DFT results

crystal, case, functional, "d_min(Na–As), q = 0 [Å]", "Na displacement from the ideal lattice site, charge state 0 [Å]", "d_min(Na–As), q = -1 [Å]", "Na displacement from the ideal lattice site, charge state -1 [Å]", "d_min(Na–As), q = -2 [Å]", "Na displacement from the ideal lattice site, charge state -2 [Å]"
luzonite-type Ga0.75Al0.25As, "Na-for-Al substitution (NaAl), alloy with an ordered atomic arrangement", r2SCAN, 2.71, 0.46, 2.65, 0.38, 2.60, 0.02